DFT results

r²SCAN gives kotoite-type Cd3B2O6 a r2SCAN-calculated gap in the absence of spin-orbit effects of 2.11 eV.

r²SCAN gives GaAuLa2Te5 (space group No. 36) a r2SCAN-calculated gap in the absence of spin-orbit effects of 0.23 eV.

r²SCAN gives AlAg5F8 (space group No. 82) a r2SCAN-calculated gap in the absence of spin-orbit effects of 0.86 eV.

r²SCAN gives TiNa2K3F9 (space group No. 164) a r2SCAN-calculated gap in the absence of spin-orbit effects of 3.00 eV.